{"formula": "TiNBr", "sg": "R-3m, No. 166", "case": "(0001) plane strained biaxially by -0.75%", "xc": "DFT (LDA)", "hole mass (harmonic mean over directions) [m_e]": 0.693, "energy relative to the unstrained cell [meV/atom]": 1.418, "mean in-plane stress, positive in tension [GPa]": -1.980}
{"formula": "NiPtIr2", "sg": "P4/mmm, No. 123", "xc": "mBEEF", "density of states within about 0.2 eV of the Fermi level [states/eV per atom]": 1.068, "mean Fermi velocity [10⁵ m/s]": 4.138}
{"formula": "Zn4SiGe3O12", "sg": "Cm", "xc": "rigid-ion Morse (force field)", "volume [Å³/atom]": 13.4}
{"formula": "Zr3MoSe6Te2", "sg": "P3m1, No. 156", "case": "pressurized to 4.5 GPa", "xc": "rev-vdW-DF2", "calculated band gap [eV]": 0.00}
{"formula": "ordered AlP0.375Sb0.625", "sg": "P3m1, No. 156", "case": "cell parameters taken from Ga8P3Sb5", "xc": "DFT-HSE06", "calculated smallest direct gap [eV]": 0.689}
{"formula": "PtNiSi2", "sg": "Pmn2_1, No. 31", "xc": "SevenNet-0 (machine-learned potential)", "formation energy [eV/atom]": -0.60}
{"formula": "C4H5N3O5", "sg": "P-1, No. 2", "case": "(001) biaxial strain, ε_∥ = +1.5%, ε_⊥ = 0", "xc": "HSE06+D3", "calculated band gap [eV]": 3.79}
{"formula": "CoCeSb2", "sg": "P4/nmm, No. 129", "case": "(110) plane strained biaxially by +0.8%", "xc": "DFT-PBEsol", "density of states within about 0.2 eV of the Fermi level [states/eV per atom]": 1.032, "spin polarisation near the Fermi level [%]": -11.27, "largest spin moment on one atom [μB]": 1.013, "energy relative to the unstrained cell [meV/atom]": 1.402, "mean in-plane stress, positive in tension [GPa]": 1.362}
{"formula": "ZnMn3La2Si4", "sg": "P-4m2, No. 115", "case": "treated as non-magnetic", "xc": "rev-vdW-DF2", "remark": "doubtful: it includes the strain energy of another functional's geometry", "energy relative to the ferromagnetic start [meV per Mn atom]": 236.7}
{"formula": "Ru2TiSi", "sg": "Fm-3m, No. 225", "case": "-0.5% axial strain in the [110] direction", "xc": "PET-OMat-S (machine-learned potential)", "volume [Å³/atom]": 13.4}
{"formula": "Co2MoTi3Si3", "sg": "Amm2, No. 38", "xc": "mBEEF", "density of states within about 0.2 eV of the Fermi level [states/eV per atom]": 0.542}
{"formula": "Zn3Au4Ti", "sg": "I4_1/amd, No. 141", "xc": "DFT-r2SCAN", "calculated band gap [eV]": 0.00}
{"formula": "Al2Ag3Sr", "sg": "P6/mmm, No. 191", "case": "uniaxial ε_[0001] = +3%, ε_⊥ = 0", "xc": "DFT-PBEsol", "remark": "doubtful", "energy relative to the unstrained cell [meV/atom]": 7.776}
{"formula": "In2TiCl6", "sg": "P-3m1", "xc": "r2SCAN+rVV10", "volume [Å³/atom]": 25.2}
{"formula": "He", "sg": "Im-3m, No. 229", "case": "pressurized to 1.5 GPa", "xc": "HSE06+D3", "remark": "doubtful: two programs disagree under rVV10", "volume [Å³/atom]": 10.1}
{"formula": "CaNi2Pd2In6", "sg": "Amm2", "xc": "PET-OMat-S (machine-learned potential)", "lowest optical phonon at the zone centre (negative if imaginary) [cm⁻¹]": 60.98}
{"formula": "Fe2CoB2", "sg": "Immm", "case": "at 10 GPa", "xc": "DFT (LDA)", "net magnetic moment [μB/atom]": 0.65}
{"formula": "Pt2YGe2", "sg": "P4/nmm, No. 129", "case": "pressurized to 9 GPa", "xc": "CHGNet 0.3.0 (machine-learned potential)", "remark": "without LO-TO splitting", "highest zone-center phonon frequency [cm-1]": 234}
{"formula": "GaCr", "sg": "P4/nmm, No. 129", "xc": "DFT-PBEsol", "elastic constant C13 [GPa]": 139.6, "elastic constant C33 [GPa]": 187.3, "elastic constant C44 [GPa]": 117.6, "Poisson's ratio (Hill average)": 0.291, "longitudinal speed of sound in a polycrystal [km/s]": 5.944, "transverse speed of sound in a polycrystal [km/s]": 3.229}
{"formula": "PtGe", "sg": "P63/mmc", "xc": "DFT-r2SCAN", "remark": "doubtful", "mean Fermi velocity [10⁵ m/s]": 8.309}
{"formula": "BiLa2Te", "sg": "Fddd, No. 70", "xc": "DFT-r2SCAN", "calculated band gap [eV]": 0.00}
{"formula": "Nb3VSi2Sn2", "sg": "P-6m2, No. 187", "xc": "PET-OMat-S (machine-learned potential)", "lowest optical phonon at the zone centre (negative if imaginary) [cm⁻¹]": 52.54}
{"formula": "alpha-Al2SrO4", "case": "(010) plane strained biaxially by -1%", "xc": "DFT-HSE06", "onset of strong absorption (10 per μm) [eV]": 7.368, "reflectance at 589 nm [%]": 5.689, "refractive index at 589 nm": 1.626, "extinction coefficient at 589 nm": 0.000, "refractive index at 193 nm": 1.852, "extinction coefficient at 193 nm": 0.010, "expt.": "unstrained Al2SrO4 (P21): refractive index = 1.649 (at 589 nm, least principal value)"}
{"formula": "Cu2MnSbS4", "sg": "Fmm2", "case": "spins up-up-down", "xc": "DFT-PBEsol", "density of states within about 0.4 eV of the Fermi level [states/eV per atom]": 0.415, "spin polarisation near the Fermi level [%]": 15.04, "largest spin moment on one atom [μB]": 3.633}
{"formula": "SnMg2Ge2O8", "sg": "C2/m, No. 12", "xc": "DFT-r2SCAN", "formation energy [eV/atom]": -2.19}
{"formula": "C18H18Cl2N2O2", "sg": "P-1", "xc": "rVV10", "remark": "doubtful", "mean electron effective mass [m_e]": 2.40}
{"formula": "ordered Sr0.75Ca0.25Se", "sg": "Pm-3m, No. 221", "case": "applied [110]–[001] shear of +3.38%", "xc": "DFT (LDA)", "calculated smallest direct gap [eV]": 2.053}
{"formula": "NbTiC", "sg": "P3m1, No. 156", "case": "P3m1-type order, 50% pairs of dissimilar atoms", "xc": "DFT-PBEsol", "density of states within about 0.4 eV of the Fermi level [states/eV per atom]": 0.790, "energy relative to the P-3m1 order with 12% unlike pairs [meV/atom]": 4.724}
{"formula": "V3RhPt4", "sg": "Amm2", "xc": "DFT-PBEsol", "density of states within about 0.2 eV of the Fermi level [states/eV per atom]": 1.012}
{"formula": "Cu3Au-type Mn3Ge", "xc": "LAK", "net magnetic moment [μB/atom]": 2.42, "expt.": "Mn3Ge (D0_22, I4/mmm): saturation moment per atom = 0.23 μB (298 K, composition Mn3.4Ge)"}
{"formula": "Pt7Hf4Ge6", "sg": "Im-3m, No. 229", "case": "pressurized to 2.5 GPa", "xc": "PET-OMat-S (machine-learned potential)", "volume [Å³/atom]": 16.8}
{"formula": "C30H20OTe", "sg": "P-1, No. 2", "xc": "HSE06+D3(BJ)", "remark": "doubtful: it includes the strain energy of another functional's geometry", "formation energy [eV/atom]": 0.04}